With rev-vdW-DF2, we obtain for the band of the bend of OH bonded to Hf and Si (one mode per cell) at the reacting site after the step O-HfCl3* + iPrOH → O-HfCl2(OiPr)* + HCl (earlier: HfCl4 binds at O-H and loses Cl as HCl) on alpha-cristobalite SiO2 (101) surface carrying 4.9 × 10¹⁴ single silanols/cm² (1.6 nm² cell) (remark: such values missed their lab check in r2SCAN+rVV10; the product may have lower forms) a harmonic frequency of 1089 cm^-1.